CoFe [Pnma, no. 62] | DFT (r2SCAN) | theoretical density: 8.272 g/cm^3 | average nearest-neighbour interatomic distance: 2.354 angstrom | unit-cell edge length a: 4.688 angstrom | length of lattice vector b: 4.084 angstrom | lattice constant c: 4.813 angstrom | avg. NN distance at the Fe site (12 neighbors): 2.557 angstrom [measured: CoFe (phase not stated): density 8031 kg/m³, or 8.031 g/cm³]
Y2Au4In3 [P-3m1] | DFT-PBEsol | theoretical density: 11.50 g/cm^3 | average nearest-neighbour interatomic distance: 2.907 angstrom | unit-cell edge length a: 4.833 angstrom | lattice constant c: 9.354 angstrom | mean first-shell distance at the Au site: 3.049 angstrom
MgZnIn4Se8 [R3m] | DFT-PBEsol | theoretical density: 5.551 g/cm^3 | average nearest-neighbour interatomic distance: 2.623 angstrom | unit-cell edge length a: 7.962 angstrom | lattice constant c: 19.30 angstrom | avg. NN distance at the Zn site (6 neighbors): 2.637 angstrom
GeMg2N4Zr [P2/m, no. 10] | DFT (r2SCAN) | theoretical density: 5.280 g/cm^3 | average nearest-neighbour interatomic distance: 2.147 angstrom | unit-cell edge length a: 5.364 angstrom | length of lattice vector b: 3.088 angstrom | lattice constant c: 5.426 angstrom | β angle of the conventional unit cell: 110.0 degrees
Bi4Mg2Pd4TiZr [I-4, no. 82] | DFT (r2SCAN) | theoretical density: 9.047 g/cm^3 | average nearest-neighbour interatomic distance: 2.747 angstrom | unit-cell edge length a: 6.418 angstrom | lattice constant c: 12.92 angstrom | avg. NN distance at the Pd site (8 neighbors): 2.787 angstrom
Ca2PbCl6 [P-31m], P-31m order with 33% unlike pairs | HSE06+D3 | theoretical density: 3.097 g/cm^3 | average nearest-neighbour interatomic distance: 2.772 angstrom | unit-cell edge length a: 7.255 angstrom | lattice constant c: 11.76 angstrom
KSrBi [P4/nmm] | hybrid DFT (HSE06) | theoretical density: 4.009 g/cm^3 | average nearest-neighbour interatomic distance: 3.433 angstrom | unit-cell edge length a: 5.694 angstrom | lattice constant c: 8.577 angstrom | avg. NN distance at the Bi site (5 neighbors): 3.411 angstrom
HfTiAg [P4/nmm] | DFT (r2SCAN) | theoretical density: 9.870 g/cm^3 | average nearest-neighbour interatomic distance: 2.831 angstrom | unit-cell edge length a: 3.234 angstrom | lattice constant c: 10.75 angstrom | minimum pair distance r_min around Ag sites: 2.775 angstrom